Simulation summary

Formula & Space group & Functional & Orientation-averaged phonon thermal conductivity at room temperature [W/(m K)] & κ_lat ⊥ c at room temperature [W/(m K)] & κ_L,c(300 K) [W/(m K)] & Lattice thermal conductivity (κ_xx + κ_yy + κ_zz)/3 at room temperature with one isotope per element [W/(m K)] \\
\hline
trigonal ordered Cd0.375Zn0.625O & P3m1, no. 156 & PET-MAD-S 1.6 (machine-learned potential) & 10.52 & 13.16 & 5.236 & 11.06 \\